Calculated properties

1. reaction Ti(NH3)CpCl* → Ti(NH2)CpCl* + H* on N/Ti-terminated TiN(100): rev-vdW-DF2 (remark: this method missed its lab check) E_a from the adsorbed reactant 0.39 eV